First-principles data

[r2SCAN+rVV10] Co3Zn in P-6m2, #187: near-Fermi-level density of states (DOS, window half-width ≈ 0.4 eV) = 0.729 states/eV per atom, spin polarization P close to the Fermi level = -60.92 %, largest atomic spin magnetic moment = 1.926 μ_B
[r2SCAN+SOC] Nb12Al3Sn in Pmmm, #47, neutral Nb-on-Al antisite (site 2 of 2), supercell of 32 atoms: near-Fermi-level density of states (DOS, window half-width ≈ 0.4 eV) = 0.993 states/eV per atom
[SOGGA11] CaMgTl2Al in F222, #22: near-Fermi-level density of states (DOS, window half-width ≈ 0.4 eV) = 0.274 states/eV per atom
[SG4] Ta4WMo5 in P4/mmm, #123, neutral Mo vacancy (site 1 of 3), supercell of 40 atoms: near-Fermi-level density of states (DOS, window half-width ≈ 0.4 eV) = 0.669 states/eV per atom
[r2SCAN+D3(BJ)+SOC] SrMgAlSn2 in I-4m2, #119, neutral interstitial N atom, supercell of 45 atoms: near-Fermi-level density of states (DOS, window half-width ≈ 0.4 eV) = 0.322 states/eV per atom
[HSEsol] SnGeSi4 in P3m1, #156, neutral Ge vacancy (next to 1 Ge and 3 Si), supercell of 36 atoms: near-Fermi-level density of states (DOS, window half-width ≈ 0.4 eV) = 0.142 states/eV per atom
[r2SCAN+rVV10] Fr2RuF6 in P-3m1, #164, neutral Ru self-interstitial, supercell of 27 atoms: near-Fermi-level density of states (DOS, window half-width ≈ 0.4 eV) = 0.309 states/eV per atom, spin polarization P close to the Fermi level = -58.63 %, total spin magnetic moment of the cell = 4.05 μ_B, largest atomic spin magnetic moment = 1.207 μ_B
[DFT-PBEsol] HgSbP in P3m1, #156, Ge on the Sb site, 1/9 substitution: near-Fermi-level density of states (DOS, window half-width ≈ 0.4 eV) = 0.322 states/eV per atom
[DFT-PBEsol] Sc4GeN3 in P63/mmc, #194, Sn on the Ge site, doped with 16.7% tin: near-Fermi-level density of states (DOS, window half-width ≈ 0.4 eV) = 0.194 states/eV per atom
[HISS] La2Pd3Zn6 in P-62m: near-Fermi-level density of states (DOS, window half-width ≈ 0.4 eV) = 0.399 states/eV per atom
[HISS] Zr2WTi2C5 in R3m, #160, Ta on the Zr site (site 1 of 2), 1/8 substitution: near-Fermi-level density of states (DOS, window half-width ≈ 0.4 eV) = 0.179 states/eV per atom
[DFT (LDA)] Cd2SnPbAs2Sb2 in P1, #1: near-Fermi-level density of states (DOS, window half-width ≈ 0.4 eV) = 0.150 states/eV per atom